amorphous SiO2 with 4.1 F per nm², etch step (*O)2SiF2 + Cl(g) → (*O)SiClF2 + *O• (Cl• breaking the Si-O back bond, from the Si side; once the site has reacted with 1 HF), at a site where one Si atom starts bonded to F at 1.56, F at 1.57, O at 1.60, O at 1.60 Å, 1.45 nm² cell by transition-state theory on rev-vdW-DF2//r²SCAN+rVV10 (remark: r2SCAN+rVV10 missed its lab check on barriers; one patch of a glass that a learned potential made; one site of one small amorphous model; semilocal DFT tends to lower or remove radicals' barriers; the surface is metastable, as it has a lower form; without the halogen atom's spin-orbit coupling) -> lg(r/s⁻¹) per free surface site at 25 °C, starting from the gas at a pressure of 1 Torr -10.6, lg(r/s⁻¹) per free surface site at 250 °C, starting from the gas at a pressure of 1 Torr -4.5, lg(r/s⁻¹) per free surface site at 600 °C, starting from the gas at a pressure of 1 Torr -1.1
Si(111), with one H on each top Si atom, reaction Si-H* + ZrCl4 → Si-ZrCl3* + HCl (ligand exchange on a hydrogen-ended surface), 1.15 nm² cell by transition-state theory on r²SCAN+rVV10 (remark: not checked against measurements) -> lg(r/s⁻¹) per vacant site for reaction from the gas phase at 100 °C and 1 Torr -20.6, lg(r/s⁻¹) per vacant site for reaction from the gas phase at 200 °C and 1 Torr -15.9, lg(r/s⁻¹) per vacant site for reaction from the gas phase at 300 °C and 1 Torr -12.8, lg(r/s⁻¹) per vacant site for reaction from the gas phase at 400 °C and 1 Torr -10.6, common logarithm of the rate coefficient in s⁻¹ for reaction from the adsorbed state at T = 100 °C -13.7, common logarithm of the rate coefficient in s⁻¹ for reaction from the adsorbed state at T = 200 °C -8.2
chlorine-passivated Si₀.₅Ge₀.₅(100)-2×1 surface with a single Cl bonded to every dimer atom, etch step (*Ge)(*Si)GeCl2 + HCl(g) → (*Si)GeCl3 + *GeH (HCl breaking the Ge-Ge back bond; once the site has reacted with 1 HCl), at the Ge that starts bonded to Cl at 2.17, Cl at 2.18, Si at 2.41 and Ge at 2.45 Å, whose 2.45 Å bond breaks, 1.22 nm² cell by transition-state theory on RPBE//r²SCAN+rVV10 (remark: r2SCAN+rVV10 missed its lab check on barriers; includes the strain of a crowded layer; one random arrangement of the alloy) -> log10 of the rate of passage through the TS in s⁻¹ per free site from the gas-phase reactant at 1 Torr and 25 °C -33.3, log10 of the rate of passage through the TS in s⁻¹ per free site from the gas-phase reactant at 1 Torr and 250 °C -17.9, log10 of the rate of passage through the TS in s⁻¹ per free site from the gas-phase reactant at 1 Torr and 600 °C -9.6
H-covered Ge(100)-(2×1) at 1 ML (one H per dimer atom), reaction Ge-H* + HfCl4 → Ge-Cl* + HfHCl3 (ligand's swap with surface hydrogen), 1.28 nm² surface cell by transition-state theory on RPBE//r²SCAN+rVV10 (remark: not checked against measurements; the products lie above the transition state) -> log rate (base 10, s⁻¹ per free site) with the gas at 1 Torr as the initial state, at 100 °C -19.8, log rate (base 10, s⁻¹ per free site) with the gas at 1 Torr as the initial state, at 200 °C -15.5, log rate (base 10, s⁻¹ per free site) with the gas at 1 Torr as the initial state, at 300 °C -12.6, log rate (base 10, s⁻¹ per free site) with the gas at 1 Torr as the initial state, at 400 °C -10.6
β-Si3N4(0001) with 6.0 OH and 6.0 NH per nm², etch step (*N)2SiF2 + H2O(g) → (*N)SiF2(OH) + *NH (H2O breaking the Si-N back bond; once the site has reacted with 1 HF; the site also has a dative bond to *NH2), 1.50 nm² cell by transition-state theory on r²SCAN+rVV10 (remark: this method missed its lab check on barriers; the surface is metastable, as it has a lower form) -> log10 of the rate of passage through the TS in s⁻¹ per free site from the gas-phase reactant at 1 Torr and 250 °C -0.2, log10 of the rate of passage through the TS in s⁻¹ per free site from the gas-phase reactant at 1 Torr and 600 °C 0.5, common logarithm of the rate coefficient in s⁻¹ for crossing the barrier from the adsorbed state at 25 °C -3.7, common logarithm of the rate coefficient in s⁻¹ for crossing the barrier from the adsorbed state at 250 °C 3.0, common logarithm of the rate coefficient in s⁻¹ for crossing the barrier from the adsorbed state at 600 °C 6.6
H-capped InP(001)-2×2, reaction In(CH3)3(g) + H* → In(CH3)2* + CH4(g) (exchange with a surface group; the molecule's C atom bonds to the surface group's H atom, and the rest of the molecule stays on the surface) at a surface P atom, one hydrogen atom per dimer, 1.39 nm² surface cell by transition-state theory on RPBE//r²SCAN+rVV10 (remark: not checked against measurements) -> log rate (base 10, s⁻¹ per free site) with the gas at 1 Torr as the initial state, at 400 °C -7.4, log rate (base 10, s⁻¹ per free site) with the gas at 1 Torr as the initial state, at 550 °C -6.0, log rate (base 10, s⁻¹ per free site) with the gas at 1 Torr as the initial state, at 700 °C -5.0
4H-SiC(0001) with an adlayer of H, reaction NH2(g) + H* → NH3(g) (abstraction by a radical) at a surface Si atom, 0.98 nm² supercell by transition-state theory on RPBE//r²SCAN+rVV10 (remark: r2SCAN+rVV10 missed its lab check on barriers) -> lg(r/s⁻¹) per vacant site for reaction from the gas phase at 1100 °C and 1 Torr 3.8, lg(r/s⁻¹) per vacant site for reaction from the gas phase at 1350 °C and 1 Torr 3.9, lg(r/s⁻¹) per vacant site for reaction from the gas phase at 1600 °C and 1 Torr 4.1